Calculated properties

Compound & Case & Functional & Remark & Standard Gibbs energy change at 25 °C [kJ/mol] \\
\hline
aqueous conversion of [Zr(C2H4NO2)(OH)3(H2O)] (distorted octahedral, singlet, ligand bound by 1 O on N and 1 carbonyl O, protonated at amide N) to [Zr(C2H4NO2)(OH)3] (trigonal bipyramidal, singlet, ligand bound by 1 O on N and 1 carbonyl O, protonated at amide N) & balanced by liquid water; ligand, in any protonation state: acetohydroxamate & r2SCAN-D4/SMD//B3LYP-D4 with no outer waters & not checked against measurements & 15.6 \\
aqueous conversion of [In(C4H4O6)(OH)(H2O)2] (distorted octahedral, singlet, ligand bound by 1 alcohol OH and 2 carboxyl O, protonated at alcohol O and coordinated alcohol O) to [In(C4H4O6)(OH)(H2O)4] (octahedral, singlet, ligand bound by 1 carboxyl O, protonated at alcohol O ×2) & balanced by liquid water; ligand, in any protonation state: L-tartrate & PBE0-D3(BJ)/SMD//B3LYP-D4 with no outer waters & not checked against measurements & 2.2 \\
aqueous conversion of [In(C9H6NO)(H2O)4]²⁺ (octahedral, singlet, ligand bound by 1 phenolic O and 1 ring N) to [In(C9H7NO)(OH)(H2O)4]²⁺ (octahedral, singlet, ligand bound by 1 phenolic O, protonated at ring N) & balanced by liquid water; ligand, in any protonation state: 8-hydroxyquinolinate & PBE0-D3(BJ)/SMD//B3LYP-D4 with no outer waters & not checked against measurements; a structure keeps a stray imaginary mode & 32.1 \\
aqueous conversion of [NbO(C2O4)(OH)(H2O)2] (distorted octahedral, singlet, ligand bound by 2 carboxyl O) to [NbO(C2O4)(OH)(H2O)3] (pentagonal bipyramidal, singlet, ligand bound by 2 carboxyl O) & balanced by liquid water; ligand, in any protonation state: oxalate & LC-ωPBE-D3(BJ)/SMD//B3LYP-D4 with no outer waters & not checked against measurements & 11.4 \\
aqueous conversion of [NbF5(H2O)2] (pentagonal bipyramidal, singlet) to [NbF5(H2O)] (octahedral, singlet) & balanced with H2O(l) & PBE0-D3(BJ)/SMD//B3LYP-D4 with no outer waters & not checked against measurements & -12.4 \\
aqueous conversion of [ZnCl(OH)(H2O)2] (tetrahedral, singlet) to [ZnCl(OH)(H2O)3] (trigonal bipyramidal, singlet) & balanced with H2O(l) & ωB97M-V/SMD//B3LYP-D4 with 12 explicit outer waters and a learned potential's vibrations & not checked against measurements; unsure by about 10 kJ/mol & 4.0 \\
aqueous conversion of [Cu(C6H4N3)(H2O)] (linear, singlet, ligand bound by 1 ring N) to [Cu(C6H5N3)(OH)] (linear, singlet, ligand bound by 1 ring N, protonated at ring N) & balanced by liquid water; ligand, in any protonation state: benzotriazole & LC-ωPBE-D3(BJ)/SMD//B3LYP-D4 with no outer waters & not checked against measurements & 4.8 \\
aqueous conversion of [InCl(OH)(H2O)4]⁺ (octahedral, singlet) to [InCl(OH)(H2O)5]⁺ (pentagonal bipyramidal, singlet) & balanced with H2O(l) & r2SCAN-D4/SMD//B3LYP-D4 with no outer waters & not checked against measurements & 9.9 \\
aqueous conversion of [TeO(C2O4)(OH)3]⁻ (octahedral, singlet, ligand bound by 2 carboxyl O) to [Te(C2O4)(OH)5]⁻ (octahedral, singlet, ligand bound by 1 carboxyl O) & balanced by liquid water; ligand, in any protonation state: oxalate & ωB97M-V/SMD//B3LYP-D4 with 12 explicit outer waters and a learned potential's vibrations & not checked against measurements; unsure by about 10 kJ/mol & 10.0 \\
aqueous conversion of [Cu(C2H3N3)(H2O)2]⁺ (distorted T-shaped, singlet, ligand bound by 1 ring N, protonated at ring N) to [Cu(C2H3N3)(H2O)]⁺ (linear, singlet, ligand bound by 1 ring N, protonated at ring N) & balanced by liquid water; ligand, in any protonation state: 1,2,4-triazole & LC-ωPBE-D3(BJ)/SMD//B3LYP-D4 with no outer waters & not checked against measurements & -3.9 \\
aqueous conversion of [Fe(CH3N5)(OH)2(H2O)3]⁺ (distorted octahedral, sextet, ligand bound by 1 ring N, protonated at ring N) to [Fe(CH3N5)(OH)2(H2O)2]⁺ (square pyramidal, sextet, ligand bound by 1 ring N, protonated at ring N) & balanced by liquid water; ligand, in any protonation state: 5-aminotetrazolate & LC-ωPBE-D3(BJ)/SMD//B3LYP-D4 with no outer waters & not checked against measurements & 3.4 \\
the aqueous conversion of [ReO3(H3SiO4)(H2O)2] (octahedral, singlet, ligand bound by 1 O, protonated at O ×3) to [ReO3(H3SiO4)(H2O)] (trigonal bipyramidal, singlet, ligand bound by 1 O, protonated at O ×3) & balanced by liquid water; ligand, in any protonation state: silicate & ωB97M-V/SMD//B3LYP-D4 with 12 explicit outer waters and a learned potential's vibrations & not checked against measurements; unsure by about 10 kJ/mol & 6.0 \\
aqueous conversion of [Pb(H3SiO4)(H2O)3]⁺ (distorted seesaw, singlet, ligand bound by 1 O, protonated at O ×3) to [Pb(H3SiO4)(H2O)2]⁺ (trigonal pyramidal, singlet, ligand bound by 1 O, protonated at O ×3) & balanced by liquid water; ligand, in any protonation state: silicate & r2SCAN-D4/SMD//B3LYP-D4 with no outer waters & not checked against measurements & -1.1 \\
the aqueous conversion of [In(C2H8N2)2(H2O)2]³⁺ (octahedral, singlet, ligand bound by 4 amine N) to [In(C2H8N2)(C2H9N2)(OH)(H2O)2]³⁺ (octahedral, singlet, ligand bound by 3 amine N, protonated at amine N) & balanced by liquid water; ligand, in any protonation state: ethylenediamine & r2SCAN-D4/SMD//B3LYP-D4 with no outer waters & not checked against measurements & 11.2 \\
aqueous conversion of [Mn(OH)(H2O)5]⁺ (octahedral, sextet) to [Mn(OH)(H2O)3]⁺ (tetrahedral, sextet) & balanced with H2O(l) & PBE0-D3(BJ)/SMD//B3LYP-D4 with no outer waters & not checked against measurements & 13.4 \\
aqueous conversion of [AsO2(C2H3O2)(OH)]⁻ (distorted tetrahedral, singlet, ligand bound by 1 carboxyl O) to [As(C2H3O2)(OH)5]⁻ (octahedral, singlet, ligand bound by 1 carboxyl O) & balanced by liquid water; ligand, in any protonation state: acetate & ωB97M-V/SMD//B3LYP-D4 with no outer waters & not checked against measurements & 20.2 \\